Computed values

At the r²SCAN level, tetragonal Ni2PtFe (I-4m2, #119) shows a lattice parameter a of 3.668 Å, a lattice constant c of 7.282 Å, a density of 12.49 g/cm³, an average nearest-neighbor distance of 2.584 Å and a shortest interatomic distance of 2.584 Å.

According to r²SCAN, monoclinic ZnCu2SiSe2Te2 (C2, #5) has a lattice parameter a of 12.78 Å, a unit-cell parameter b of 5.758 Å and a lattice constant c of 5.735 Å.